| Compound | Symmetry | System | Method | Result |
|---|---|---|---|---|
| bixbyite indium oxide | Ia-3 | interstitial As atom (As_i) | HSE06 | (+5/+3) defect level above the top of the valence band 0.81 eV; (+5/+3) defect level below the bottom of the conduction band 1.78 eV; (+3/+2) defect level above the top of the valence band 2.37 eV; (+3/+2) defect level below the bottom of the conduction band 0.23 eV; (+2/+1) defect level above the top of the valence band 2.50 eV; (+2/+1) defect level below the bottom of the conduction band 0.10 eV |
| O4TaV(0 0 1) surface | P2_1/c | terminated by 2 O over TaV | r2SCAN+U | isotropic part of the surface stress tensor (positive for tension) 1.1 N/m |
| MoPt3Si4(1 0 0) surface | Pnma | terminated by 0.5 Pt (out of MoPt3) over 0.5 Si (out of 2 Si), 1.5 Si (out of 2 Si), MoPt2.5 (out of MoPt3) and 2 Si | r2SCAN | Δz of surface Pt (positive away from the slab center) -0.29 Å |
| AgBaO9P3 | P2_12_12_1 | interstitial H atom (H_i), at the defect's most favorable μ limit | r2SCAN with HSE06 band edges | formation energy ΔE_f with the Fermi level at the center of the bandgap 1.69 eV |